{"compound": "C14H19N3", "space_group": "P21", "method": "r²SCAN+rVV10", "slope of Eg versus pressure [meV/GPa]": -106, "theoretical band gap volume deformation potential [eV]": 1.20, "theoretical slope of the minimum direct gap vs. ln(V/V0) [eV]": 1.08, "bulk modulus [GPa]": 11.3}
{"compound": "Er4(Te4O10)(SO4)4", "space_group": "P-1", "method": "r2SCAN", "remark": "4f levels left out", "slope of Eg versus pressure [meV/GPa]": -115, "theoretical band gap volume deformation potential [eV]": 2.72, "theoretical slope of the minimum direct gap vs. ln(V/V0) [eV]": 2.69, "bulk modulus [GPa]": 23.5}